First-principles data

formula & symmetry & system & theory & result \\
\hline
Ni$_5$CuIn$_2$ & R-3m, no. 166 & - & r2SCAN & ρ$_{calc}$ 9.539 g/cc; average nearest-neighbor distance 2.540 Å; lattice parameter a 4.165 Å; unit cell dimension c 20.39 Å; average distance from In to its 8 nearest neighbors 2.550 Å \\
PdAg$_2$Au$_2$ & Pmmm, no. 47 & 1/1 superlattice & r2SCAN & ρ$_{calc}$ 14.14 g/cc; average nearest-neighbor distance 2.811 Å; lattice parameter a 2.887 Å; unit-cell parameter b 4.094 Å; unit cell dimension c 14.23 Å; average distance from Au to its 12 nearest neighbors 2.880 Å \\